Computed values

When the recoil ejection of S from the surface of clean Mo(110) + 14.3 S/nm² (one trajectory with 6.231 eV imparted along the outward normal to the topmost atom, S, held to the surface by 1 S-Mo bond, 0.84 nm² surface cell at 0 K) is calculated with r2SCAN molecular dynamics, the magnetic moment within the S's atomic spheres (at 8.89 fs) is 0.00 μB, the magnetic moment within the S's atomic spheres (at 19.31 fs) is 0.60 μB, the magnetic moment within the S's atomic spheres (at 31.59 fs) is 0.74 μB, the magnetic moment within the S's atomic spheres (at 45.98 fs) is 0.84 μB, the magnetic moment within the S's atomic spheres (at 65.74 fs) is 0.91 μB and the magnetic moment within the S's atomic spheres (at 92.46 fs) is 0.96 μB.